Calculated properties

At the PET-MAD-S 1.6 (machine-learned potential) level, In4GaAs2N3 (C2/m) shows an enthalpy of formation of 0.19 eV per atom.

According to HSE06, V3C2 (R-3c) (remark: doubtful: it includes the strain energy of another functional's geometry) has an enthalpy of formation of -0.64 eV per atom.

At the optB88-vdW level, ordered Zr2.5Ti0.5Zn2 (P4/mmm) (remark: doubtful: it includes the strain energy of another functional's geometry) shows an enthalpy of formation of -0.22 eV per atom.

At the PBEsol level, Bi3SbO2S4 (Cm) shows an enthalpy of formation of -0.65 eV per atom.